Computed values

* TiVC2 (space group R-3m, no. 166), [1-100], [0001] shear strain component = +1.12%: DFT (PBE) N(E) within ~0.2 eV of EF 0.425 states/eV per atom, mean Fermi velocity ⟨vF⟩ 4.017 10⁵ m/s, strain energy per atom 0.784 meV per atom, shear stress 2.387 GPa